Computed values

* SrMg3PbN4 (space group Cm): PET-OMat-S (machine-learned potential) (remark: without LO-TO splitting) highest zone-center phonon frequency 612 cm⁻¹
* HfZr2NbO8 (hafnium zirconium niobium oxide) (space group #139): MACE-MPA-0 (machine-learned potential) (remark: without LO-TO splitting) highest zone-center phonon frequency 641 cm⁻¹
* Ga4Pb4GeS12 (space group #114), +1.2% biaxial strain in the (001) plane: PBEsol (remark: without LO-TO splitting) highest zone-center phonon frequency 393 cm⁻¹
* HfZr3Si2Ge2 (space group Pm): PET-MAD-S 1.6 (machine-learned potential) (remark: without LO-TO splitting) highest zone-center phonon frequency 379 cm⁻¹
* C4H3Cl2NS (space group P21/c), at 3 GPa: r²SCAN+D3(BJ) (remark: without LO-TO splitting) highest zone-center phonon frequency 3267 cm⁻¹
* C5H8N4O4 (space group #9), at 4 GPa: SevenNet-0+D3(BJ) (machine-learned potential) (remark: doubtful: it relaxed to a cell whose proportions differ from the given one's by over 8%; without LO-TO splitting) highest zone-center phonon frequency 3402 cm⁻¹
* VMo2Mn6Si3 (vanadium molybdenum manganese silicide) (space group #12): SevenNet-l3i5 (machine-learned potential) (remark: without LO-TO splitting) highest zone-center phonon frequency 383 cm⁻¹
* Al4In2P5Sb (space group #156): PET-MAD-S 1.6 (machine-learned potential) (remark: without LO-TO splitting) highest zone-center phonon frequency 460 cm⁻¹
* RhPbS (rhodium lead sulfide) (space group #14): PET-MAD-S 1.6 (machine-learned potential) (remark: without LO-TO splitting) highest zone-center phonon frequency 377 cm⁻¹
* Pb2SnSSe2 (space group Imm2): PET-OMat-S (machine-learned potential) (remark: without LO-TO splitting) highest zone-center phonon frequency 163 cm⁻¹
* intermetallic Cr4Sn (space group #87): PET-OMat-S (machine-learned potential) (remark: without LO-TO splitting) highest zone-center phonon frequency 295 cm⁻¹
* Ru5CuAl6 (space group Cmmm): PET-OMat-S (machine-learned potential) (remark: without LO-TO splitting) highest zone-center phonon frequency 349 cm⁻¹
* intermetallic Ta4Mo3 (space group #160): EAM (force field) (remark: without LO-TO splitting) highest zone-center phonon frequency 216 cm⁻¹
* URbO3Cl (space group #11), +1% uniaxial strain along [100]: PBEsol (remark: without LO-TO splitting) highest zone-center phonon frequency 818 cm⁻¹
* Sc5PdZn4 (space group P4/mmm): PET-OMAD-S (machine-learned potential) (remark: without LO-TO splitting) highest zone-center phonon frequency 240 cm⁻¹
* intermetallic UV2 (space group #227): r2SCAN (remark: without LO-TO splitting) highest zone-center phonon frequency 331 cm⁻¹